Computed values

Within optB88-vdW//rev-vdW-DF2, cyclic CH2CH2CH2CHCH adsorbed on the Rh(211) surface (remark: the same calculation in rev-vdW-DF2 missed its lab check on binding energies) is found to have a harmonic ΔG_ads at 200 °C, 10 Pa of -0.57 eV, a harmonic ΔG_ads at 300 °C, 10 Pa of -0.31 eV and a harmonic ΔG_ads at 400 °C, 10 Pa of -0.04 eV.
Within rev-vdW-DF2, SiF3I on Si-terminated NbSi2(10-12) (remark: this method missed its lab check on binding energies) is found to have a harmonic ΔG_ads at 200 °C, 10 Pa of 0.87 eV, a harmonic ΔG_ads at 300 °C, 10 Pa of 1.10 eV and a harmonic ΔG_ads at 400 °C, 10 Pa of 1.34 eV.
MoOCl4 on Si-terminated Mo3Si(110) was studied in r2SCAN+rVV10//rev-vdW-DF2 (remark: the same calculation in rev-vdW-DF2 missed its lab check on binding energies), where its harmonic ΔG_ads at 200 °C, 10 Pa equals -2.24 eV, its harmonic ΔG_ads at 300 °C, 10 Pa equals -1.96 eV and its harmonic ΔG_ads at 400 °C, 10 Pa equals -1.67 eV.
Within r2SCAN+rVV10//rev-vdW-DF2, C2H4 adsorbed on Si-terminated ZrSi2(021) (axes c < a < b) (remark: the same calculation in rev-vdW-DF2 missed its lab check on binding energies) is found to have a harmonic ΔG_ads at 200 °C, 10 Pa of -0.21 eV, a harmonic ΔG_ads at 300 °C, 10 Pa of 0.04 eV and a harmonic ΔG_ads at 400 °C, 10 Pa of 0.30 eV.
SiHF3 on Co/Si-terminated CoSi(100) was studied in rev-vdW-DF2 (remark: this method missed its lab check on binding energies), where its harmonic ΔG_ads at 200 °C, 10 Pa equals 0.02 eV, its harmonic ΔG_ads at 300 °C, 10 Pa equals 0.26 eV and its harmonic ΔG_ads at 400 °C, 10 Pa equals 0.50 eV.
Within r2SCAN+rVV10//rev-vdW-DF2, MoI3* on Mo(110) (remark: the same calculation in rev-vdW-DF2 missed its lab check on binding energies; a bond is so stretched that an adsorbate may be little more than its pieces; some starts fell apart, so it may be short-lived) is found to have a harmonic ΔG_ads at 200 °C, 10 Pa of -5.79 eV, a harmonic ΔG_ads at 300 °C, 10 Pa of -5.49 eV and a harmonic ΔG_ads at 400 °C, 10 Pa of -5.20 eV.
Ru(cod)(CO)3 adsorbed on Ru(0001) (cod: 1,5-cyclooctadiene) was studied in rev-vdW-DF2 (remark: this method missed its lab check on binding energies; a ligand is bound by another atom than usual), where its harmonic ΔG_ads at 200 °C, 10 Pa equals -2.53 eV, its harmonic ΔG_ads at 300 °C, 10 Pa equals -2.19 eV and its harmonic ΔG_ads at 400 °C, 10 Pa equals -1.85 eV.
AlH2(Me-amd) adsorbed on Al/Rh-terminated RhAl(110) (Me-amd: N,N'-dimethylacetamidinate) was studied in RPBE//rev-vdW-DF2 (remark: the same calculation in rev-vdW-DF2 missed its lab check on binding energies), where its harmonic ΔG_ads at 200 °C, 10 Pa equals -1.19 eV, its harmonic ΔG_ads at 300 °C, 10 Pa equals -0.92 eV and its harmonic ΔG_ads at 400 °C, 10 Pa equals -0.66 eV.
Within optB88-vdW//rev-vdW-DF2, Ir(EtCp)(chd) adsorbed on Ir(111) (chd: 1,3-cyclohexadiene) (remark: the same calculation in rev-vdW-DF2 missed its lab check on binding energies) is found to have a harmonic ΔG_ads at 200 °C, 10 Pa of 0.02 eV, a harmonic ΔG_ads at 300 °C, 10 Pa of 0.32 eV and a harmonic ΔG_ads at 400 °C, 10 Pa of 0.62 eV.
MoOCl4 adsorbed on Mo/N-terminated β-Mo2N(001) was studied in rev-vdW-DF2 (remark: this method missed its lab check on binding energies; some starts fell apart, so it may be short-lived), where its harmonic ΔG_ads at 200 °C, 10 Pa equals -4.83 eV, its harmonic ΔG_ads at 300 °C, 10 Pa equals -4.53 eV and its harmonic ΔG_ads at 400 °C, 10 Pa equals -4.24 eV.
Within RPBE//rev-vdW-DF2, SiF2 on Co/Si-terminated CoSi2(110) (remark: the same calculation in rev-vdW-DF2 missed its lab check on binding energies) is found to have a harmonic ΔG_ads at 200 °C, 10 Pa of -0.22 eV, a harmonic ΔG_ads at 300 °C, 10 Pa of 0.03 eV and a harmonic ΔG_ads at 400 °C, 10 Pa of 0.28 eV.
atomic F adsorbed on Si/Ti-terminated C54-TiSi2(131) (axes a < b < c) was studied in rev-vdW-DF2 (remark: this method missed its lab check on binding energies), where its harmonic ΔG_ads at 200 °C, 10 Pa equals -4.89 eV, its harmonic ΔG_ads at 300 °C, 10 Pa equals -4.69 eV and its harmonic ΔG_ads at 400 °C, 10 Pa equals -4.48 eV.